Calculated properties

[r2SCAN+rVV10] In₂BiSe₄ (space group Imma, No. 74), temp. 300 K: median mean free path (MFP) of heat-conducting phonons = 12 nm, median group velocity vg of the heat carriers = 1.3 km s⁻¹, median lifetime of the phonons responsible for heat conduction = 9.9 ps
[DFT (r2SCAN)] SnZrO₄ (space group Cmmm, No. 65), temp. 300 K: median mean free path (MFP) of heat-conducting phonons = 63 nm, median group velocity vg of the heat carriers = 4.0 km s⁻¹, median lifetime of the phonons responsible for heat conduction = 14 ps
[DFT (r2SCAN)] WCrLa₃O₆S₃ (space group P6₃/m, No. 176), temp. 600 K: median mean free path (MFP) of heat-conducting phonons = 9.2 nm, median group velocity vg of the heat carriers = 2.6 km s⁻¹, median lifetime of the phonons responsible for heat conduction = 3.6 ps
[DFT (r2SCAN)] chondrodite Mg₅Si₂O₈F₂, temp. 600 K: median mean free path (MFP) of heat-conducting phonons = 15 nm, median group velocity vg of the heat carriers = 4.5 km s⁻¹, median lifetime of the phonons responsible for heat conduction = 3.1 ps
[r2SCAN+rVV10] Tm₂BaS₄ (space group Pnma, No. 62), temp. 300 K: median mean free path (MFP) of heat-conducting phonons = 47 nm, median group velocity vg of the heat carriers = 2.2 km s⁻¹, median lifetime of the phonons responsible for heat conduction = 20 ps
[DFT (r2SCAN)] Ga₂MnSe₄ (space group I-42m, No. 121), temp. 600 K: median mean free path (MFP) of heat-conducting phonons = 41 nm, median group velocity vg of the heat carriers = 2.0 km s⁻¹, median lifetime of the phonons responsible for heat conduction = 18 ps
[DFT (r2SCAN)] Ca3GaN3 (space group Cmcm), at 300 K: median mean free path (MFP) of heat-conducting phonons = 26 nm, median group velocity vg of the heat carriers = 3.3 km s⁻¹, median lifetime of the phonons responsible for heat conduction = 7.0 ps
[r2SCAN+rVV10] ZnCu₂GeTe₃S (space group Cm, No. 8), temp. 300 K: median mean free path (MFP) of heat-conducting phonons = 120 nm, median group velocity vg of the heat carriers = 2.1 km s⁻¹, median lifetime of the phonons responsible for heat conduction = 48 ps
[DFT (r2SCAN)] Al2Sn(BO3)2F2 (space group I41/amd), at 600 K: median mean free path (MFP) of heat-conducting phonons = 18 nm, median group velocity vg of the heat carriers = 2.5 km s⁻¹, median lifetime of the phonons responsible for heat conduction = 5.9 ps
[DFT (r2SCAN)] Ru₄Sr₄O₁₁ (space group P1, No. 1), temp. 300 K: median mean free path (MFP) of heat-conducting phonons = 2.4 nm, median group velocity vg of the heat carriers = 2.5 km s⁻¹, median lifetime of the phonons responsible for heat conduction = 1.4 ps
[DFT (r2SCAN)] Nb₂Cu₃O₈ (space group P-1, No. 2), temp. 600 K: median mean free path (MFP) of heat-conducting phonons = 16 nm, median group velocity vg of the heat carriers = 2.9 km s⁻¹, median lifetime of the phonons responsible for heat conduction = 4.7 ps
[DFT (r2SCAN)] roquesite (InCuS₂), temp. 300 K: median mean free path (MFP) of heat-conducting phonons = 230 nm, median group velocity vg of the heat carriers = 2.4 km s⁻¹, median lifetime of the phonons responsible for heat conduction = 79 ps
[r2SCAN+rVV10] AlScAg₂Se₄ (space group Pmn2₁, No. 31), temp. 300 K: median mean free path (MFP) of heat-conducting phonons = 2.6 nm, median group velocity vg of the heat carriers = 1.1 km s⁻¹, median lifetime of the phonons responsible for heat conduction = 2.8 ps
[r2SCAN+U] Fe₄YLa₃O₁₂ (space group Pm, No. 6), temp. 600 K: median mean free path (MFP) of heat-conducting phonons = 25 nm, median group velocity vg of the heat carriers = 3.2 km s⁻¹, median lifetime of the phonons responsible for heat conduction = 6.0 ps
[DFT (r2SCAN)] AgP2 (space group P21/c), at 300 K: median mean free path (MFP) of heat-conducting phonons = 19 nm, median group velocity vg of the heat carriers = 2.2 km s⁻¹, median lifetime of the phonons responsible for heat conduction = 8.1 ps
[DFT (r2SCAN)] D022 VPd3 (space group I4/mmm), at 300 K: median mean free path (MFP) of heat-conducting phonons = 13 nm, median group velocity vg of the heat carriers = 2.3 km s⁻¹, median lifetime of the phonons responsible for heat conduction = 5.3 ps